Calculated properties

r²SCAN+rVV10 gives the 151Eu Mössbauer spectrum of Ba3EuI8 in #139 a Eu Mössbauer isomer shift with respect to EuF3 of -15.1 mm/s, a quadrupolar coupling constant at the Eu nucleus of 0.01 mm/s, a Eu-site V_zz of 0.007 ×10²¹ V/m² and an EFG asymmetry parameter η at the Eu site of 0.00. r²SCAN+rVV10 predicts that Tl2CdSnTe4 in I-42m has a compression modulus of 27 GPa.